{"compound": "La2Rh3Ge", "space_group": "R-3m, no. 166", "system": "neutral lanthanum-on-rhodium antisite defect, supercell of 24 atoms", "method": "DFT-PBEsol", "DOS within ~0.4 eV of EF [states/eV per atom]": 0.599}
{"compound": "Al5Si", "space_group": "P31m, no. 157", "method": "HSEsol", "DOS within ~0.4 eV of EF [states/eV per atom]": 0.377}
{"compound": "CrAu3", "space_group": "I4/mmm, no. 139", "system": "neutral missing gold atom (site 2 of 2), supercell of 32 atoms", "method": "DFT-HSE06", "DOS within ~0.4 eV of EF [states/eV per atom]": 0.207, "M_tot per cell [μB]": 0.000, "highest spin moment of any atom [μB]": 4.093}
{"compound": "PdAu2In", "space_group": "P4/mmm, no. 123", "method": "BLYP", "DOS within ~0.4 eV of EF [states/eV per atom]": 0.397}
{"compound": "Y2CuNi3Ge4", "space_group": "P-4m2, no. 115", "system": "neutral missing germanium atom (site 2 of 3), supercell of 30 atoms", "method": "HISS", "DOS within ~0.4 eV of EF [states/eV per atom]": 0.344}
{"compound": "Cu3FeSe4", "space_group": "P-43m", "system": "neutral Se vacancy, 32-atom cell", "method": "DFT-r2SCAN", "DOS within ~0.4 eV of EF [states/eV per atom]": 0.461, "DOS spin polarization near EF [%]": 60.37, "M_tot per cell [μB]": 12.02, "highest spin moment of any atom [μB]": 3.154}
{"compound": "Ta3Mo2", "space_group": "R-3m, no. 166", "system": "zirconium-on-tantalum substitution (next to 7 Mo and 7 Ta), substituted fraction x = 1/21", "method": "DFT-HSE06", "DOS within ~0.4 eV of EF [states/eV per atom]": 0.650}
{"compound": "Ta2AlRh5", "space_group": "P4/mmm, no. 123", "system": "widely separated impurity pair", "method": "MS2", "DOS within ~0.4 eV of EF [states/eV per atom]": 0.357}